DFT results

* tetragonal Ga6Mn2P (I4/mcm, #140), NM calculation: DFT-r2SCAN V/N 16.2 Å^3/atom
* triclinic Ga3NbB2 (P-1, #2): DFT-r2SCAN enthalpy of formation -0.31 eV per atom
* tetragonal SnPb2CaTe4 (110) surface (P4/mmm, #123): r2SCAN+rVV10 E_surf 0.44 J m⁻²
* SrHgSb2O7 (Imma), gap: G0W0, wavelength: 589, thickness: 500: r2SCAN with independent particles and G0W0's gap polarization anisotropy of the absorption onset 0.59 eV, absorption coefficient at 589 nm 0.00 per μm, theoretical maximum solar cell efficiency for a film 500 nm thick 0.1 %, high-frequency dielectric constant ε_∞ in the independent-particle approximation 3.75, Abbe's number 37.1
* monoclinic Au3MoP2 (Cm, #8): r2SCAN+rVV10 ρ_calc 12.90 g cm⁻³, decomposition energy ΔE_d (compound minus competing phases) 43 meV/atom, atomization energy per atom 4.34 eV per atom, total DOS at the Fermi energy 0.24 per eV per atom
* hexagonal In2FeMnO6 (P-6m2, #187): r2SCAN+U V/N 11.7 Å^3/atom
* Fe4Ti3O12 (P1): r2SCAN+U enthalpy of formation -2.28 eV per atom
* tetragonal RhV6Hf (P4/nmm, #129): DFT-r2SCAN enthalpy of formation -0.18 eV per atom